PBEsol run on Sn₂SeS₃, neutral V(S) defect in a sheet, 36-atom cell (remark: doubtful) finished: calculated widest gap near the Fermi level = 0.426 eV
HSE06@PBE run on GeSi₂O₆ (space group #5) finished: calculated widest gap near the Fermi level = 6.689 eV, calculated gap between filled and empty levels = 6.689 eV
LDA (VWN) run on Si3GeO8 (space group Cmmm), neutral Ge-on-Si antisite (site 1 of 2), 24-atom cell finished: calculated widest gap near the Fermi level = 3.831 eV, calculated gap between filled and empty levels = 3.831 eV
PBEsol run on Sn₂Ge₂SSe₃ (space group #160), neutral S(Sn) defect (next to 3 Se), 32-atom cell finished: calculated widest gap near the Fermi level = 0.321 eV, calculated gap between filled and empty levels = 0.321 eV